Q: What does r2SCAN give for SrCu$_3$O$_4$ [Cmmm, no. 65]?
A: The density is 5.35 g/cm3, the energy above the lowest-energy combination of other phases is 27 meV atom⁻¹ and the E$_{coh}$ is 4.43 eV/atom.

Task: estimate the r2SCAN result for BaYbMg$_4$P$_4$ [P$\bar{3}$m1, no. 164].
Answer: formation enthalpy -1.13 eV/atom

Task: estimate the r2SCAN result for Ba$_2$ZnN$_2$ [I4/mmm, no. 139].
Answer: density 5.43 g/cm3, energy above the lowest-energy combination of other phases -68 meV atom⁻¹ and E$_{coh}$ 3.64 eV/atom

Q: What does HSE06 give for Al$_4$TiO$_8$ [C2/m, no. 12]?
A: The computed min. direct gap is 4.28 eV, the density is 3.58 g/cm3 and the energy above the lowest-energy combination of other phases is 17 meV atom⁻¹.